First-principles data

- Al$_{16}$Ir$_{7}$Ti$_{6}$ [Fm$\bar{3}$m], neutral Al on the Ti site, 29 atoms/cell: hybrid DFT (HSE06) density of electronic states g(E) within roughly 0.4 eV on either side of the Fermi level 0.369 states/eV per atom
- Ti$_{3}$Hf$_{2}$C$_{4}$ [C2/m]: r²SCAN+D3(BJ) density of electronic states g(E) within roughly 0.4 eV on either side of the Fermi level 0.257 states/eV per atom
- Ni$_{3}$Pd$_{3}$Fe$_{5}$Mn [Cm], neutral Ni-site vacancy (site 3 of 3), 36 atoms/cell: vdW-DF2 density of electronic states g(E) within roughly 0.4 eV on either side of the Fermi level 0.947 states/eV per atom, spin polarization near the Fermi level -23.61 %, total magnetic moment per cell 57.53 μ_B, maximum atom-resolved spin moment 3.366 μ_B
- RuO$_{2}$ (ruthenium dioxide) [P4$_{2}$/mnm], Er-on-Ru substitution, substitution level 1/8: DFT (PBEsol) density of electronic states g(E) within roughly 0.4 eV on either side of the Fermi level 0.741 states/eV per atom, spin polarization near the Fermi level -18.05 %, total magnetic moment per cell 2.342 μ_B, maximum atom-resolved spin moment 2.755 μ_B
- RhCaN [P4$_{2}$/mmc], Mn-on-Rh substitution, substitution level 1/8: TM density of electronic states g(E) within roughly 0.4 eV on either side of the Fermi level 0.402 states/eV per atom, spin polarization near the Fermi level -0.18 %, total magnetic moment per cell 2.667 μ_B, maximum atom-resolved spin moment 3.219 μ_B
- RuScK$_{2}$O$_{6}$ [Fm$\bar{3}$m]: TPSS density of electronic states g(E) within roughly 0.4 eV on either side of the Fermi level 0.403 states/eV per atom
- Sc$_{3}$YGe$_{8}$ [C222]: DFT (r2SCAN) density of electronic states g(E) within roughly 0.4 eV on either side of the Fermi level 0.385 states/eV per atom
- Nb3Mo [Fmmm]: DFT (PBEsol) density of electronic states g(E) within roughly 0.4 eV on either side of the Fermi level 1.051 states/eV per atom
- AlLa$_{2}$SrO [P2/m], B-on-O substitution, substitution level 1/6: DFT (PBEsol) density of electronic states g(E) within roughly 0.4 eV on either side of the Fermi level 0.696 states/eV per atom
- Ca2MgCu2 [P-3m1], neutral Ca vacancy, 30-atom cell: DFT (r2SCAN) density of electronic states g(E) within roughly 0.4 eV on either side of the Fermi level 0.607 states/eV per atom
- Ga$_{2}$MnSrGe [P2/m], Al-on-Ga substitution, substitution level 1/12: DFT (r2SCAN) (remark: doubtful) density of electronic states g(E) within roughly 0.4 eV on either side of the Fermi level 0.368 states/eV per atom, spin polarization near the Fermi level 10.26 %, total magnetic moment per cell 4.1 μ_B, maximum atom-resolved spin moment 2.461 μ_B
- GaRu$_{4}$Sc$_{5}$ [P4/mmm], neutral Sc-site vacancy (site 3 of 3), 40 atoms/cell: DFT (r2SCAN) density of electronic states g(E) within roughly 0.4 eV on either side of the Fermi level 0.690 states/eV per atom
- Si$_{6}$GeSn$_{5}$ [Cm], neutral Si-site vacancy (site 4 of 6), 36 atoms/cell: rev-vdW-DF2 density of electronic states g(E) within roughly 0.4 eV on either side of the Fermi level 0.222 states/eV per atom
- CoMo$_{3}$ [Pm$\bar{3}$n]: MS1 density of electronic states g(E) within roughly 0.4 eV on either side of the Fermi level 0.864 states/eV per atom, spin polarization near the Fermi level -17.36 %, maximum atom-resolved spin moment 1.459 μ_B
- MoReV$_{2}$S$_{8}$ [Pmm2], neutral Mo on the vanadium site (site 1 of 2), 24 atoms/cell: TM density of electronic states g(E) within roughly 0.4 eV on either side of the Fermi level 0.204 states/eV per atom
- AgNiPd$_{6}$ [P4/mmm]: TM density of electronic states g(E) within roughly 0.4 eV on either side of the Fermi level 1.208 states/eV per atom, spin polarization near the Fermi level -33.16 %, maximum atom-resolved spin moment 0.988 μ_B
- AgF (silver fluoride) [P6$_{3}$/mmc], neutral F-site vacancy, 36 atoms/cell: DFT (PBEsol) density of electronic states g(E) within roughly 0.4 eV on either side of the Fermi level 0.061 states/eV per atom
- La$_{8}$SiSb$_{5}$Bi$_{2}$ [Ibam], two solute atoms near each other: DFT (r2SCAN) density of electronic states g(E) within roughly 0.4 eV on either side of the Fermi level 0.466 states/eV per atom, pair association energy (negative favors association) 0.002 eV
- AgAu$_{5}$ [P$\bar{6}$m2], Ga-on-Au substitution (site 3 of 3), doped with 20% gallium: TASK density of electronic states g(E) within roughly 0.4 eV on either side of the Fermi level 0.246 states/eV per atom
- SnLaMg [P31m], neutral La-site vacancy, 27 atoms/cell: hybrid DFT (HSE06) density of electronic states g(E) within roughly 0.4 eV on either side of the Fermi level 0.573 states/eV per atom
- Hf2TiCu4Si4 [C2/m], neutral Cu vacancy, 33-atom cell: HISS density of electronic states g(E) within roughly 0.4 eV on either side of the Fermi level 0.293 states/eV per atom
- Hf5In3 [P63/mcm], neutral Hf vacancy (8-fold site), 32-atom cell: DFT (PBEsol) density of electronic states g(E) within roughly 0.4 eV on either side of the Fermi level 0.926 states/eV per atom
- cubic Laves phase Cr$_{2}$Ta, Fe-on-Ta substitution, substitution level 1/8: DFT (PBEsol) density of electronic states g(E) within roughly 0.4 eV on either side of the Fermi level 0.990 states/eV per atom, spin polarization near the Fermi level -4.90 %, total magnetic moment per cell 4.195 μ_B, maximum atom-resolved spin moment 2.628 μ_B
- Al$_{16}$Rh$_{15}$Co [Fm$\bar{3}$m]: hybrid DFT (HSE06) density of electronic states g(E) within roughly 0.4 eV on either side of the Fermi level 0.200 states/eV per atom
- WZr$_{14}$Hf$_{3}$P$_{18}$ [C2]: hybrid DFT (HSE06) density of electronic states g(E) within roughly 0.4 eV on either side of the Fermi level 0.429 states/eV per atom
- Ga$_{9}$Zr$_{2}$Y [P4/mmm], Ta-on-Zr substitution, substitution level 1/4: r²SCAN+D3(BJ) density of electronic states g(E) within roughly 0.4 eV on either side of the Fermi level 0.366 states/eV per atom
- Cr2Co [I4/mmm], neutral Co vacancy, 27-atom cell: DFT (LDA) density of electronic states g(E) within roughly 0.4 eV on either side of the Fermi level 1.071 states/eV per atom
- Ni$_{2}$CoW [I$\bar{4}$m2]: hybrid DFT (HSE06) density of electronic states g(E) within roughly 0.4 eV on either side of the Fermi level 0.432 states/eV per atom
- Al$_{2}$AsSb [R$\bar{3}$m]: DFT (PBEsol) density of electronic states g(E) within roughly 0.4 eV on either side of the Fermi level 0.348 states/eV per atom
- V2Pd [Fd-3m], neutral N interstitial, 24-atom cell: HSEsol density of electronic states g(E) within roughly 0.4 eV on either side of the Fermi level 0.616 states/eV per atom
- Ti$_{3}$C$_{2}$N [C2/m]: DFT (r2SCAN) density of electronic states g(E) within roughly 0.4 eV on either side of the Fermi level 0.252 states/eV per atom
- ZrTiZnGa [I-4m2], Nb substituting for Zr, 1 in 8: SG4 density of electronic states g(E) within roughly 0.4 eV on either side of the Fermi level 0.767 states/eV per atom